[r²SCAN+rVV10] bare (001) face of beta-phase Mo2N, etch step *NH + HF(g) → F (on 1 Mo) + *NH-H (HF splitting its H-F bond; once the site has reacted with 1 HF), periodic surface cell, 1.44 nm² in area (remark: r2SCAN+rVV10's magnetism here may be an artefact; the saddle covers only a later part of the step; the surface is metastable, as it has a lower form): Bader charge of the reacting Mo atom at the transition state = 0.71 e, Bader charge of the reacting N atom at the transition state = -1.31 e, Bader charge of the reacting F atom at the transition state = -0.78 e, Bader charge of the reacting H atom at the transition state = 0.75 e